DFT results

CoSi2Sm (space group Cmcm)
functional: DFT (r2SCAN)
modulus of elasticity in shear: 67.6 GPa
elastic modulus: 173 GPa
Poisson ratio: 0.28
crystallographic density Dx: 6.62 g/cm^3
inverse volume compressibility: 129 GPa
universal anisotropy factor AU: 0.18